First-principles data

Cs$_{2}$MnPu$_{2}$Se$_{6}$ [C2/m, #12] by r2SCAN+rVV10 -> volume 33.1 Å3/atom